[PET-MAD-S 1.6 (machine-learned potential)] AuSnSb (space group P3m1), neutral Sb interstitial, 27-atom cell, from the pure elements: defect formation enthalpy ΔHf = 0.31 eV
[mBEEF] Ti2Pt9Zn (space group P4/mmm), neutral Pt vacancy (site 2 of 4), 24-atom cell, from the pure elements (remark: doubtful: it includes the strain energy of another functional's geometry): defect formation enthalpy ΔHf = 2.29 eV
[r2SCAN+rVV10] 2H-WTe₂, neutral V_W defect, 24-atom supercell, Te-rich conditions: defect formation enthalpy ΔHf = 2.36 eV
[mBEEF] Ga3AlP2As2 (space group Cmm2), neutral Al-on-As antisite, 32-atom cell, from the pure elements (remark: doubtful: it includes the strain energy of another functional's geometry): defect formation enthalpy ΔHf = 3.45 eV